With DFT-LDA, we obtain for rhombohedral HgSSb4Sc4 [R3m, no. 160] a conduction-band effective mass of 0.36 m₀. Calculations on monoclinic AlO4V [P2/c, no. 13] with DFT-LDA yield a formation energy of -2.91 eV atom⁻¹. Calculations on tetragonal FeNbPt2 [P4/mmm, no. 123] with HSE06 hybrid DFT yield an incompressibility of 218 GPa. With r2SCAN meta-GGA, we obtain for tetragonal InLuRu2Y2 [I4/mmm, no. 139] a density of states within about 0.4 eV of the Fermi energy of 0.469 states/eV per atom, an ω_max(Γ) of the simulation cell of 209.7 cm^-1 and a formation energy referenced to the P4/mmm phases of Y3Ru2In and Lu3Ru2In of 9.850 meV atom⁻¹. With PET-MAD-S 1.6 (machine-learned potential), we obtain for orthorhombic AlCaGaS4 [Cmcm, no. 63] an arithmetic mean of the Voigt and Reuss shear moduli of 18.61 GPa, a modulus of elasticity (Hill average) of 50.47 GPa, a Hill-averaged Poisson ratio of 0.356, a longitudinal wave speed c_L in a polycrystal of 5.489 km s⁻¹, an isotropic aggregate V_S of 2.598 km s⁻¹ and a θ_D^el of 306.9 K. Calculations on rhombohedral Br2CsK [R-3m, no. 166] with GGA-PBEsol yield a mean atomic volume of 40.5 Å³ per atom. With r2SCAN+SOC, we obtain for cubic AuScZn2 [Fm-3m, no. 225] a density of states within about 0.2 eV of the Fermi energy of 0.276 states/eV per atom and a Fermi-surface average of v_F of 6.682 10⁵ m/s. Calculations on monoclinic AlAsIn3Sb3 [Cm, no. 8] with HSE06 hybrid DFT yield a mean atomic volume of 31.8 Å³ per atom. Calculations on orthorhombic Al4AsP3 [Amm2, no. 38] with r2SCAN meta-GGA yield a distance from aluminum to the furthest atom in its first coordination sphere of 2.433 angstrom. Calculations on tetragonal BGa3Sb4 [P-4m2, no. 115] with GGA-PBEsol yield a frequency of the lowest Γ-point optical mode (negative values denote imaginary frequencies) of 44.29 cm^-1. With r2SCAN meta-GGA, we obtain for monoclinic O2Ra2Rb2S [C2/m, no. 12] an ω_max(Γ) of the simulation cell of 333.4 cm^-1 and a formation energy referenced to the C2/m phases of Rb2Ra2O3 and Rb2Ra2S3 of -7.821 meV atom⁻¹. With mBEEF, we obtain for monoclinic Ag2Fe2SeTe3 [C2, no. 5] (remark: not the ground state) a magnetization M of 1.01 Bohr magnetons per atom.